Simulation summary

[DFT (PBEsol)] polar orthorhombic (Pca21) HfO2 with La on 6.25% of the cation sites and Nb on 6.25% of the cation sites, stress-free, one quasi-random Hf28La2Nb2O64 cell (remark: not checked against measurements): tr(ε∞)/3 = 5.27
[DFT-LDA] La,Al-codoped t-ZrO2 (P42/nmc) with 3.12% La and 3.12% Al on the cation sublattice and 1.56% of O sites vacant for charge compensation, cell and ions relaxed to zero stress, single Zr30LaAlO63 SQS cell (remark: not checked against measurements): tr(ε∞)/3 = 5.50
[DFT (PBEsol)] vacancy-compensated Ba-doped ZrO2 (monoclinic, P21/c) with 3.12% Ba on cation sites and 1.56% vacancies on O sites, cell and ions relaxed to zero stress, single Zr31BaO63 SQS cell (remark: not checked against measurements): tr(ε∞)/3 = 5.28
[HSE06 hybrid DFT] monoclinic (P21/c) HfO2 with Ti on 9.38% of the cation sites, stress-free, one quasi-random Hf29Ti3O64 cell (remark: not checked against measurements): tr(ε∞)/3 = 4.40
[r2SCAN meta-GGA] P42/nmc tetragonal ZrO2 containing 6.25% scandium and 6.25% vanadium on the metal sites, cell and ions relaxed to zero stress, single Zr28Sc2V2O64 SQS cell (remark: not checked against measurements; the tetragonal cell is distorted, and is tetragonal only on average; the cell is held, and may deform if free): tr(ε∞)/3 = 5.12
[r2SCAN+rVV10] La,Ga-codoped t-Hf0.5Zr0.5O2 (P42/nmc) with 3.12% La and 3.12% Ga on the cation sublattice and 1.56% of O sites vacant for charge compensation, cell and ions relaxed to zero stress, single Hf15Zr15LaGaO63 SQS cell (remark: not checked against measurements; the cell is held, and may deform if free): tr(ε∞)/3 = 4.87
[HSE06 hybrid DFT] ZrO2 in the monoclinic P21/c phase, Ga substituting on 3.12% of cation sites and F on 1.56% of anion sites, cell and ions relaxed to zero stress, single Zr31GaO63F SQS cell (remark: not checked against measurements): tr(ε∞)/3 = 4.47
[r2SCAN+rVV10] tetragonal P42/nmc ZrO2, epitaxially strained to the (001) plane of the polar phase at +2% biaxial strain, in its own lowest-energy orientation (remark: not checked against measurements; the tetragonal cell is distorted, and is tetragonal only on average): tr(ε∞)/3 = 4.82
[HSE06 hybrid DFT] tetragonal (P42/nmc) phase of ZrO2 with cation-site Gd on 6.25% of cation sites and anion-site F on 3.12% of anion sites, cell and ions relaxed to zero stress, single Zr30Gd2O62F2 SQS cell (remark: not checked against measurements): tr(ε∞)/3 = 4.63
[r2SCAN meta-GGA] polar orthorhombic (Pca21) HfO2 with Nb on 12.5% of the cation sites and N on 6.25% of the anion sites, stress-free, one quasi-random Hf28Nb4O60N4 cell (remark: not checked against measurements): tr(ε∞)/3 = 5.16
[DFT (PBEsol)] Pb-doped polar orthorhombic Hf0.5Zr0.5O2 (Pca2₁) with Pb on 6.25% of cation sites and charge-compensating vacancies on 3.12% of O sites, cell and ions relaxed to zero stress, single Hf15Zr15Pb2O62 SQS cell (remark: not checked against measurements): tr(ε∞)/3 = 5.47
[HSE06 hybrid DFT] Ge-doped monoclinic ZrO2 (P21/c, 12.5% of cation sites) with the dopants successively filling adjacent cation planes perpendicular to the a axis of the polar phase, Zr28Ge4O64 supercell, zero stress (remark: not checked against measurements): tr(ε∞)/3 = 4.49
[r2SCAN meta-GGA] monoclinic (P21/c) ZrO2 with Se on 1.56% of the anion sites, stress-free, Zr32O63Se cell (remark: not checked against measurements): tr(ε∞)/3 = 5.03
[r2SCAN+rVV10] charge-compensated Tm-doped tetragonal ZrO2 (P42/nmc) with Tm on 12.5% of cation sites and vacancies on 3.12% of O sites, cell and ions relaxed to zero stress, single Zr28Tm4O62 SQS cell (remark: not checked against measurements): tr(ε∞)/3 = 4.96
[DFT-LDA] tetragonal (P42/nmc) ZrO2 with Y on 6.25% of the cation sites and F on 3.12% of the anion sites, stress-free, one quasi-random Zr30Y2O62F2 cell (remark: not checked against measurements): tr(ε∞)/3 = 5.45
[DFT (PBEsol)] Al,Ge-codoped t-ZrO2 (P42/nmc) with 12.5% Al and 6.25% Ge on the cation sublattice and 3.12% of O sites vacant for charge compensation, cell and ions relaxed to zero stress, single Zr26Al4Ge2O62 SQS cell (remark: not checked against measurements; the tetragonal cell is distorted, and is tetragonal only on average): tr(ε∞)/3 = 5.16
[HSE06 hybrid DFT] P42/nmc HfO2 with 25 cation% Zr layered plane by plane into adjacent cation planes normal to the polar phase's c-axis, Hf24Zr8O64 supercell, zero stress (remark: not checked against measurements): tr(ε∞)/3 = 4.54
[DFT-LDA] tetragonal (P42/nmc) Hf0.5Zr0.5O2 with Sn on 6.25% of the cation sites, clamped to the polar phase's (111) plane at 0% biaxial strain, in its own lowest orientation, one quasi-random Hf15Zr15Sn2O64 cell (remark: not checked against measurements): tr(ε∞)/3 = 5.38
[HSE06 hybrid DFT] polar orthorhombic (Pca21) Hf0.5Zr0.5O2 with Gd on 12.5% of the cation sites and Nb on 12.5% of the cation sites, stress-free, one quasi-random Hf12Zr12Gd4Nb4O64 cell (remark: not checked against measurements): tr(ε∞)/3 = 4.63
[r2SCAN+rVV10] polar Pca2₁ ZrO2 with cation-site fractions of 12.5% Lu and 12.5% Ta, cell and ions relaxed to zero stress, single Zr24Lu4Ta4O64 SQS cell (remark: not checked against measurements): tr(ε∞)/3 = 5.04
[DFT (PBEsol)] monoclinic (P21/c) HfO2 with Sc on 12.5% of the cation sites and Nb on 12.5% of the cation sites, stress-free, one quasi-random Hf24Sc4Nb4O64 cell (remark: not checked against measurements): tr(ε∞)/3 = 5.22
[r2SCAN meta-GGA] charge-compensated Sb-doped tetragonal ZrO2 (P42/nmc) with Sb on 6.25% of cation sites and vacancies on 1.56% of O sites, cell and ions relaxed to zero stress, single Zr30Sb2O63 SQS cell (remark: not checked against measurements; the tetragonal cell is distorted, and is tetragonal only on average): tr(ε∞)/3 = 5.14
[DFT-LDA] polar orthorhombic (Pca21) HfO2 with Ba on 3.12% of the cation sites and compensating vacancies on 1.56% of the O sites, stress-free, one quasi-random Hf31BaO63 cell (remark: not checked against measurements): tr(ε∞)/3 = 5.14
[r2SCAN+rVV10] P42/nmc tetragonal HfO2 containing 6.25% yttrium and 6.25% tantalum on the metal sites, on a (001) polar-phase template at 0% epitaxial strain, in its own energetically favored orientation, one Hf28Y2Ta2O64 quasirandom configuration (remark: not checked against measurements; the tetragonal cell is distorted, and is tetragonal only on average): tr(ε∞)/3 = 4.73
[DFT (PBEsol)] vacancy-compensated Cr-doped HfO2 (monoclinic, P21/c) with 6.25% Cr on cation sites and 1.56% vacancies on O sites, cell and ions relaxed to zero stress, single Hf30Cr2O63 SQS cell (remark: not checked against measurements): tr(ε∞)/3 = 5.02
[r2SCAN+rVV10] Gd,Ga-codoped t-ZrO2 (P42/nmc) with 6.25% Gd and 6.25% Ga on the cation sublattice and 3.12% of O sites vacant for charge compensation, cell and ions relaxed to zero stress, single Zr28Gd2Ga2O62 SQS cell (remark: not checked against measurements): tr(ε∞)/3 = 4.97
[DFT-LDA] Pca2₁ ZrO2 with 12.5% V on cation sites and 6.25% N on anion sites, cell and ions relaxed to zero stress, single Zr28V4O60N4 SQS cell (remark: not checked against measurements; a more distorted form of the stress-free polar phase is lower): tr(ε∞)/3 = 5.94
[r2SCAN meta-GGA] monoclinic (P21/c) ZrO2 with Al on 3.12% and Ga on 3.12% of cation sites and compensating vacancies on 1.56% of O sites, cell and ions relaxed to zero stress, single Zr30AlGaO63 SQS cell (remark: not checked against measurements): tr(ε∞)/3 = 4.75
[DFT (PBEsol)] t-phase (P42/nmc) HfO2 with V dopants on 12.5% and compensating vacancies on 3.12% of the cation sublattice, cell and ions relaxed to zero stress, single Hf27V4O64 SQS cell (remark: not checked against measurements; the tetragonal cell is distorted, and is tetragonal only on average): tr(ε∞)/3 = 5.41
[r2SCAN meta-GGA] polar orthorhombic (Pca21) ZrO2 with Ge on 6.25% of the cation sites, with the dopants filling adjacent cation planes in turn, normal to the polar phase's b axis, stress-free, Zr30Ge2O64 cell (remark: not checked against measurements; the polar phase is strongly distorted; the cell is held, and may deform if free): tr(ε∞)/3 = 4.96
[DFT (PBEsol)] P42/nmc tetragonal Hf0.5Zr0.5O2 containing 6.25% gallium and 6.25% tantalum on the metal sites, cell and ions relaxed to zero stress, single Hf14Zr14Ga2Ta2O64 SQS cell (remark: not checked against measurements; the tetragonal cell is distorted, and is tetragonal only on average; the cell is held, and may deform if free): tr(ε∞)/3 = 5.29
[r2SCAN+rVV10] Dy-doped polar orthorhombic ZrO2 (Pca2₁) with Dy on 18.8% of cation sites and charge-compensating vacancies on 4.69% of O sites, cell and ions relaxed to zero stress, single Zr26Dy6O61 SQS cell (remark: not checked against measurements; the polar phase is strongly distorted; a more distorted form of the stress-free polar phase is lower): tr(ε∞)/3 = 4.83